Computed values

Q: What does r²SCAN+rVV10 give for cesium gallium sulfide (CsGa₃S₅) (P2₁/c, no. 14)?
A: The E_hull is 0.0 meV atom⁻¹, the E_coh per atom is 3.86 eV atom⁻¹ and the mass density is 3.57 g/cc.

Q: What does HSE06 give for KReF6 (R-3m)?
A: The calculated direct gap E_g^dir is 1.79 eV.

Task: estimate the r2SCAN result for Hf3TiSi4 (Pm).
Answer: distance between nearest silicon atoms 2.43 Å, nearest-neighbour Ti–Si distance 2.63 Å and nearest-neighbour Hf–Si distance 2.65 Å

Task: estimate the r²SCAN shifted to the HSE06 gap result for lithium hafnium selenide (Li₂HfSe₃) (C2/m, no. 12).
Answer: n(589 nm, E ⊥ ab) 2.81, n_b(589 nm) 3.09 and refractive index along the a axis at 589 nm 3.09

Task: estimate the r2SCAN result for Zr3Pd12Al (P4/mmm).
Answer: average interband contribution to Im(ε) in the 800–2500 nm range 19

Task: estimate the r2SCAN result for the Hf-Ni-Zn compound Hf₂NiZn₃ (Pmm2, no. 25).
Answer: intraband plasma frequency 4.24 eV, √⟨v_F²⟩ 3.87 ×10⁵ m/s, bulk resistivity × electron mean free path 11.5 ×10⁻¹⁶ Ω m², smallest intraband plasma frequency 2.96 eV, largest intraband plasma frequency 5.50 eV and product of bulk resistivity and mean free path (ρ_0λ) along the optimal axis 7.25 ×10⁻¹⁶ Ω m²

Task: estimate the r2SCAN result for BaFeAl3 (Pm-3m).
Answer: absorption cross section per unit volume of a small sphere in water from 400 to 700 nm 11 μm²/μm³ and absorption cross section per unit volume of a small sphere in water from 700 to 1350 nm 4.0 μm²/μm³

Task: estimate the r2SCAN result for kappa-aluminium trifluoride.
Answer: CBM effective mass 0.58 m₀

Task: estimate the r2SCAN result for Ga₂Ag₂SeS₃ (C2, no. 5).
Answer: C46 -5.9 GPa

Task: estimate the r²SCAN+rVV10 result for lithium calcium bismuth hydride (LiCa₃Bi₂H) (Pnma, no. 62).
Answer: calculated direct gap E_g^dir 1.73 eV and calculated E_g^SOC 0.94 eV

Q: What does r²SCAN+rVV10 give for potassium gold phosphide (K₂AuP) (Cmcm, no. 63)?
A: The C11 is 58.2 GPa, the C12 is 15.3 GPa, the C13 is 7.1 GPa, the C22 is 60.1 GPa, the C23 is 28.2 GPa and the C33 is 39.4 GPa.

Q: What does r2SCAN give for the Ta-Ni-Ga compound TaNi₄Ga (C2/m, no. 12)?
A: The distance between nearest nickel atoms is 2.53 Å, the nearest-neighbour Ni–Ga distance is 2.54 Å and the nearest-neighbour Ta–Ni distance is 2.54 Å.